Computed values

- Sc$_2$Pt$_9$Bi intermetallic (space group P4/mmm): r²SCAN D(E$_F$) 0.51 per eV per atom
- LaHfPd$_6$ intermetallic (space group P4/mmm): r²SCAN D(E$_F$) 0.19 per eV per atom
- Mn$_5$Ru$_6$Ga intermetallic (space group Cmmm): r²SCAN D(E$_F$) 0.51 per eV per atom
- U$_2$Mo intermetallic (space group Fmmm): r²SCAN D(E$_F$) 1.53 per eV per atom
- Nb$_4$Ti$_2$Ge$_3$C$_3$ (space group C2/c): r²SCAN D(E$_F$) 0.49 per eV per atom
- Y3Au4Sn2Si2 (space group Immm): r²SCAN D(E$_F$) 0.26 per eV per atom
- HfRh$_2$ intermetallic (space group Cmmm): r²SCAN D(E$_F$) 0.58 per eV per atom
- SrCaZn10 (space group Pmmm): r²SCAN D(E$_F$) 0.32 per eV per atom
- Ti6Mn5Fe (space group Immm): r²SCAN D(E$_F$) 0.84 per eV per atom
- Zr$_4$IrCu$_3$ intermetallic (space group R-3m): r²SCAN D(E$_F$) 0.83 per eV per atom
- barium palladium oxide (Ba$_3$Pd$_{20}$O$_{40}$) (space group Cm): r²SCAN D(E$_F$) 0.29 per eV per atom
- calcium copper arsenide (CaCu$_6$As$_2$) (space group P4/mmm): r²SCAN D(E$_F$) 0.28 per eV per atom